Compound  Symmetry  Case  Functional  Remark  Result
AlIn$_3$Se$_6$  Cm, monoclinic  mercury dopant on an indium site (Hg$_{\mathrm{In}}$) (4-fold site), 1 out of 12  rVV10  doubtful  M$_{tot}$ per cell 0.986 μB
reidite (zirconium silicate)  I4$_1$/a, tetragonal  gold dopant on a zirconium site (Au$_{\mathrm{Zr}}$), dopant: Au, 12.5%  r2SCAN meta-GGA  -  M$_{tot}$ per cell 1 μB; maximum atom-resolved spin moment 0.405 μB
strontium orthostannate (Sr$_2$SnO$_4$)  Cmce, orthorhombic  manganese dopant on a tin site (Mn$_{\mathrm{Sn}}$), 1 out of 4  r2SCAN meta-GGA  -  M$_{tot}$ per cell 3 μB; maximum atom-resolved spin moment 2.651 μB
Fe$_2$Se$_2$Tl  I4/mmm, tetragonal  copper dopant on an iron site (Cu$_{\mathrm{Fe}}$), 1 out of 10  WC  -  M$_{tot}$ per cell 30.89 μB; maximum atom-resolved spin moment 3.120 μB
Mo2SSe2Te  -  P substituting for Se (site 2 of 2) in a sheet, 1 in 12  r2SCAN meta-GGA  -  M$_{tot}$ per cell 1 μB; maximum atom-resolved spin moment 0.226 μB
Br$_6$CdSbTl  P312, trigonal  neutral hydrogen in an interstitial position (H$_{\mathrm{i}}$), 27-site supercell  DFT-LDA  -  M$_{tot}$ per cell 1 μB; maximum atom-resolved spin moment 0.331 μB
Hf$_2$NbO$_8$Ti  Cmmm, orthorhombic  neutral oxygen vacancy (V$_{\mathrm{O}}$) (next to 2 Hf and 1 Nb), 24-site supercell  r2SCANh  -  M$_{tot}$ per cell 2 μB
iron digermanide (FeGe$_2$)  I4/mcm, tetragonal  chromium dopant on an iron site (Cr$_{\mathrm{Fe}}$), 1 out of 8  HSE03  doubtful  M$_{tot}$ per cell 18.34 μB